We ran rev-vdW-DF2 on InAl4GaSe5S (Cm) and found that its hole mass (harmonic mean over directions) is 0.356 m_e and its energy of mixing from InGa5Se5S and InAl5Se5S in the Cm structure is -9.646 meV/atom. We ran DFT (r2SCAN) on Al3Ga3NP3As2 (Pm) and found that its hole mass (harmonic mean over directions) is 0.244 m_e and its energy of mixing from Ga6NP3As2 and Al6NP3As2 in the Pm structure is 13.29 meV/atom. We ran r2SCAN+D4 on GaB2P2Sb (P3m1) and found that its hole mass (harmonic mean over directions) is 0.230 m_e. When Cs4SeSO6 (P3m1) is calculated with DFT (PBEsol) (remark: doubtful), the hole mass (harmonic mean over directions) is 3.302 m_e. When YSc2N3 (Cmcm) is calculated with DFT (r2SCAN), the hole mass (harmonic mean over directions) is 0.364 m_e. We ran N12 on Zn8S6TeSe (Pm) and found that its hole mass (harmonic mean over directions) is 0.343 m_e and its median energy of the optical transitions is 6.022 eV. We ran DFT (r2SCAN) on CaGeSeO6 (P312) (remark: doubtful) and found that its hole mass (harmonic mean over directions) is 5.796 m_e. When half-Heusler HfPtPb is calculated with DFT (LDA), the hole mass (harmonic mean over directions) is 0.248 m_e. When RbLiBr2 (P4/nmm) is calculated with DFT (r2SCAN) (remark: doubtful), the hole mass (harmonic mean over directions) is 0.852 m_e. We ran r2SCAN+rVV10 on an atomically thin sheet of Pb2CdO2Cl2 (C2/m) (2-layer) and found that its hole mass (harmonic mean over directions) is 1.735 m_e. When InAl4As4Sb (R3m) is calculated with DFT (r2SCAN), the hole mass (harmonic mean over directions) is 0.265 m_e. We ran DFT (PBEsol) on scandium tantalate (I41/a) and found that its hole mass (harmonic mean over directions) is 1.591 m_e and its highest zone-centre vibration of the computed cell is 790.9 cm⁻¹. When AlGa4N3As2 (P1) is calculated with DFT (r2SCAN) (remark: doubtful), the hole mass (harmonic mean over directions) is 1.215 m_e. When Cs2GeF2Br3Cl (Fmm2) is calculated with DFT (PBEsol) (remark: doubtful), the hole mass (harmonic mean over directions) is 1.023 m_e. When Au2ZnGeS4 (Pmn21) is calculated with DFT (r2SCAN) (remark: doubtful), the hole mass (harmonic mean over directions) is 0.895 m_e. We ran DFT (r2SCAN) on Ca8BiSbTe4Br2 (C222) and found that its hole mass (harmonic mean over directions) is 0.351 m_e, its median energy of the optical transitions is 4.702 eV and its energy of mixing from Ca4BiTe2Br and Ca4SbTe2Br in the Cccm structure is 0.032 meV/atom.